First-principles data

With r2SCAN, we obtain for an interstitial F atom paired with Ba replacing Hf in monoclinic hafnium(IV) oxide (O site (3 × Hf, 2.04–2.14 Å), q = -1) a Bader charge of O (one atom 1.6 Å from the defect's centre) of -0.68 e, a Bader charge of Hf (one atom 2.4 Å from the defect's centre) of 2.63 e, a Bader charge of Hf (one atom 2.7 Å from the defect's centre) of 2.61 e, a Bader charge of O (mean over 2 atoms 2.8 Å from the defect's centre, the lower in value of 2 sorts there) of -1.31 e, a Bader charge of O (one atom 2.8 Å from the defect's centre, the higher in value of 2 sorts there) of -0.76 e and a Bader charge of O (one atom 2.9 Å from the defect's centre) of -1.32 e.
Calculations on Y–O bond cleavage in Y(OH)F(H2O)-OY(OH)2(H2O) (a cluster model of Y2O3) by HF2⁻ in aqueous solution (3 additional explicit water molecules, 1 M etchant, pathway in which the metal first binds the incoming group) with LC-ωPBE-D3(BJ)/SMD//B3LYP-D4 (remark: this method missed its lab check; includes the metal's uptake of water; the metal may hold too few waters; forms with a further bridge, which can be much lower, were left out) yield a Gibbs energy of the second transition state relative to the separated reactants (Y-F forms, 25 °C) of -91.1 kJ/mol, a Gibbs energy of the second intermediate relative to the separated reactants (with the bond whole and a new group other than water on the metal, 25 °C) of -136.2 kJ/mol and a Gibbs energy of the third transition state relative to the separated reactants (Y-O forms and Y-O breaks, 25 °C) of -88.8 kJ/mol.
Calculations on the aq. reaction producing HCl + SiHF2(OSiH3) from SiHF2(SiH3) + HOCl (undissociated solutes at 1 mol L⁻¹ in pure water, no explicit solvent molecules) with ωB97M-V/SMD//B3LYP-D4 (remark: checked against only a few measurements) yield a Gibbs energy of reaction at 25 °C of -467.3 kJ/mol and an electronic energy of reaction of -472.6 kJ/mol.
Calculations on GaEt3 adsorbed on Ge(100)-(2×1), with one Cl on each dimer atom (coverage 0.78 per nm², reacted: split into GaC4H10Cl (with Cl from the surface, on Cl) and C2H5 (on Ge), 1 Ga-C bond opened) with HSE06-D3//r²SCAN+rVV10 (remark: not checked against measurements; other products may be lower) yield a reactive adsorption energy from the gas (negative if exothermic) of -1.76 eV.
Calculations on an interstitial H atom in molybdenite (moly disulfide) (P6_3/mmc) (M_tot = 0 μ_B at q = +1, M_tot = 1 μ_B at q = 0) with HSE06 (remark: one vibration describes it poorly; such barriers missed their lab check, and real ones can be far lower) yield a classical capture barrier from the configuration-coordinate curves (hole capture at charge 0) of 0.10 eV.
With rev-vdW-DF2, we obtain for the reaction CH3N(CH3)CH(O)CHN(CH3)CH3* → CH3N(CH2)CHCH(O)N(CH3)CH3* + H* on Co(0001) (remark: not checked against measurements) a reaction energy (each species adsorbed separately) of -0.21 eV.
Calculations on the vapor-phase conversion of Pt(CH3)2 into PtH(CH3)2F via HF oxidative addition with transition-state theory with Eckart tunneling on r²SCAN-D4//ωB97X-D3(BJ) (remark: the same calculation in ωB97M-V missed its lab check on rates; may be far slower at low pressure) yield a log10 of the rate constant in cm³ molecule⁻¹ s⁻¹ (100 °C, high-pressure limit) of -15.8, a log10 of the rate constant in cm³ molecule⁻¹ s⁻¹ (200 °C, high-pressure limit) of -15.1, a log10 of the rate constant in cm³ molecule⁻¹ s⁻¹ (300 °C, high-pressure limit) of -14.6 and a log10 of the rate constant in cm³ molecule⁻¹ s⁻¹ (400 °C, high-pressure limit) of -14.3.
Calculations on CH3CH(CH3)OH* dissociation to CH3CH(CH2)OH* + H* on CO/Ru(0001) with 9.8 CO species/nm² (cell cross-section 1.02 nm^2) with RPBE//rev-vdW-DF2 yield an energy of the transition state less that on the clean surface, both relative to the gas of 1.09 eV.
Calculations on a Zn atom (bonded to 4 O at 1.94 to 2.10 Å) in amorphous In-Zn mixed oxide with a molar In-to-Zn ratio of 2:1 (pristine structure from quench run 3) with r2SCAN (remark: such values missed their lab check; a learned potential made the glass) yield a quadrupole coupling C_Q of ⁶⁷Zn of 41.6 MHz and a field-gradient asymmetry η of 0.47.
With r²SCAN-D4//ωB97X-D3(BJ), we obtain for the gas-phase reaction Ru(dmbd)(CO)2 + Si(OH)(NH2)3 → RuH(OSi(NH2)3)(dmbd)(CO)2 (second reactant: a molecular model of a silanol on nitride; surface modeled: silicon nitride; dmbd: 2,3-dimethylbutadiene) (remark: not checked against measurements; the new group bends back onto the metal, which a surface may not allow) a reaction enthalpy at 298 K of -72.2 kJ/mol.
Calculations on the H2/CoAl(110) adsorption system (Al/Co-terminated, 7.7 CH3/nm² preadsorbed) (cell cross-section 0.91 nm^2) with RPBE//rev-vdW-DF2 (remark: the same calculation in rev-vdW-DF2 missed its lab check on clean surfaces; it may split as it lands; an adsorbed state may be short-lived) yield a change in adsorption energy from the clean surface (positive if weaker) of 0.01 eV.
Calculations on Pt_Mo in a-MoN (arithmetic mean over sites) with r2SCAN (remark: not checked against measurements; a learned potential made the glass) yield a substitution energy (against bulk Pt and bulk Mo) of 2.43 eV.
Calculations on an interstitial H atom paired with Be replacing Ga in beta-gallium sesquioxide (C2/m) (charge +1, spin 1/2, on the Ga site with 4 O at a mean 1.84 Å, about C1 symmetry, nucleus: O with 1 Be at 1.73 Å and 2 Ga at 1.93 to 2.11 Å, with the most spin) with HSE06 yield a principal ¹⁷O hyperfine value (smallest in size) of 45.7 MHz, a principal ¹⁷O hyperfine value (middle in size) of 47.5 MHz, a principal ¹⁷O hyperfine value (largest in size) of -297 MHz and a core-polarization part of the isotropic ¹⁷O hyperfine coupling of 98.3 MHz.
With HSE06, we obtain for Cr replacing Al in corundum (aluminum(III) oxide) (charge +1, spin 1, about C1 symmetry, nucleus: O with 1 Cr at 1.84 Å and 3 Al at 1.89 to 2.04 Å, 1.84 Å from the atom with the most spin) a net p spin on the atom (in its PAW sphere) of -0.010 electrons.
With B2GP-PLYP-D3(BJ)//ωB97X-D3(BJ), we obtain for the gas-phase ion-pair formation e⁻ + GaCl(NMe2)2 → GaCl(NMe2)⁻ + NMe2⁺ (rearranged) + e⁻ (remark: not checked against measurements) a thermochemical threshold energy at 0 K of 6.59 eV.
With RPBE on r²SCAN geometries, we obtain for Pt diffusion by exchange with a vacancy in ruthenium monosilicide (RuSi) (Pm-3m) (substitutional on the Si site, paired with V_Si) (remark: not checked against measurements; an upper bound; activation energies built on it missed their lab check) a migration barrier (in all three dimensions) of 2.36 eV and a top of the highest hop in which the guest moves (above the lowest guest-vacancy pair) of 1.39 eV.
With binary-encounter-Bethe (BEB) theory on G0W0 levels//ωB97X-D3(BJ), we obtain for gaseous AlI (name: aluminium monoiodide) (remark: not checked against measurements) an electron-impact ionization rate coefficient (Maxwellian electrons, kT = 2 eV) of 8.1e-16 m³/s, an electron-impact ionization rate coefficient (Maxwellian electrons, kT = 3 eV) of 5.2e-15 m³/s, an electron-impact ionization rate coefficient (Maxwellian electrons, kT = 5 eV) of 2.6e-14 m³/s and an electron-impact ionization rate coefficient (Maxwellian electrons, kT = 10 eV) of 1e-13 m³/s.
With r²SCAN on HSE06 geometries, we obtain for S on C's site next to interstitial F in 4H-SiC (P63mc) (4H polytype, charge 0, spin 1/2, on the hexagonal site of C, about Cs symmetry, nucleus: Si with 4 C at 1.88 to 1.89 Å, 2.73 Å from the atom with the most spin) (remark: probably depends on the cell's size; the isotropic part lacks core polarization) an isotropic ²⁹Si hyperfine coupling a of 5.58 MHz and an axial ²⁹Si hyperfine coupling b (A∥ = a + 2b) of -2.11 MHz.
Calculations on the gas-phase protolysis B(CH3)3 + HI → BI(CH3)2 + CH4 with ωB97X-D3(BJ) yield a reaction entropy at 298 K and 1 bar of 0.8 J/(mol K) and a zero-point contribution to the reaction enthalpy of 9.8 kJ/mol.
With rev-vdW-DF2, we obtain for the reaction NH2N* → NHN* + H* on Ir(100) a N-H distance in the transition state (breaking bond) of 1.43 Å, a magnitude of the transition state's imaginary frequency (rigid slab) of 1099 cm-1, a net Bader charge on the adsorbate in the transition state of -0.31 e and a zero-point correction to the forward barrier of -0.19 eV.
Calculations on O_i in a-InGaZnO4 (at a site where it rests at charge 0 as a peroxide ion, with O bonded to Ga at 1.85 Å, In at 2.28 Å, In at 2.29 Å, and O bonded to Zn at 1.96 Å, In at 2.22 Å, Fermi level at the conduction band minimum, against ½O2) with HISS (remark: a learned potential made the glass; not checked against measurements, and a related check on crystals missed; one site in one model; a lower form exists) yield a formation energy (charge -2) of -1.84 eV.
With PBEsol on rescaled r²SCAN geometries, we obtain for P bound to the N vacancy in hafnium(III) nitride (HfN) (Fm-3m) (P in 6-fold Hf coordination) (remark: not checked against measurements; the small cell strains the interstitial, raising its energy) a binding energy of interstitial P to the vacancy (positive if they attract, without zero-point energy) of 5.94 eV and a binding energy of interstitial P to the vacancy (positive if they attract, with zero-point energy from r2SCAN) of 5.94 eV.
With LAK on r²SCAN geometries, we obtain for an O atom (bonded to 3 Ga; to 2 Ga without the defect; 3.54 Å from the defect) at an O vacancy holding one H (charge +1; as H on metal; the missing O was bonded to 3 Ga; nearest metals Ga at 1.9 Å, Ga at 2.1 Å, Ga at 2.4 Å, Ga at 3.4 Å and Ga at 3.6 Å) in amorphous In-Ga mixed oxide with a molar In-to-Ga ratio of 1:5 (remark: such values missed their lab check; a learned potential made the glass; includes a lasting rearrangement of the glass; the sign means little, as η is near 1) a quadrupole coupling C_Q of ¹⁷O of -5.63 MHz.
Calculations on an O atom (bonded to 2 In and 1 Zn; 3.60 Å from the defect) at an O vacancy (charge 0; the missing O was bonded to 4 In; nearest metals In at 2.0 Å, In at 2.1 Å, In at 2.5 Å, In at 2.7 Å and Ga at 3.4 Å) in amorphous oxide with a metal composition of In:Ga:Zn = 4:1:1 with r2SCAN (remark: such values missed their lab check; a learned potential made the glass) yield a quadrupole coupling C_Q of ¹⁷O of 3.96 MHz and a field-gradient asymmetry η of 0.46.